First-principles data

| compound | case | theory | remark | E_a from the adsorbed state [eV] | TS energy vs. separated reactants [eV] | energy barrier of the reverse step [eV] | overall reaction barrier, maximum energy rise from any state to a subsequent state [eV] |
|---|---|---|---|---|---|---|---|
| 3C-SiC(001)-2x1, H-covered except at the site | reaction SiCl3CH3(g) → SiCl2CH3* + Cl* (dissociative adsorption) at the two atoms of one dimer (bare Si and bare Si), surface supercell of 1.52 nm² | HSE06-D3(BJ)//r2SCAN+rVV10 | r2SCAN+rVV10 missed its lab check on barriers | 0.12 | -0.67 | 2.56 | 0.12 |